Calculated properties

r²SCAN gives monoclinic ZnCu₂SiSe₂S₂ (space group C2) a frequency of the strongest Raman-active phonon of 310 1/cm, an area fraction of the most intense Raman line in per cent of 26, an absolute Raman scattering efficiency of the strongest line of 1900 ×10⁻⁹ per cm per sr, a Raman efficiency summed over all modes of 7500 ×10⁻⁹ per cm per sr and an average electronic dielectric constant of 7.48.